First-principles data

1. cobalt aluminum germanide Co4Al3Ge in Pmmm, No. 47: GGA-PBEsol longest Al bond length in the first coordination shell 2.851 angstrom
2. Mg4PtPd2Ag in R-3m: r²SCAN formation energy -0.65 eV/atom
3. C6H6Br2N2O in P-1, No. 2: rVV10 lattice constant a 7.324 angstrom, cell length b 7.539 angstrom, unit-cell edge length c 7.732 angstrom, theoretical density 2.326 g/cm³, mean NN distance 1.283 angstrom
4. barium strontium zirconium oxide BaSrZr2O6 in Imm2, No. 44: PBE0@PBE calculated E_gap 6.07 eV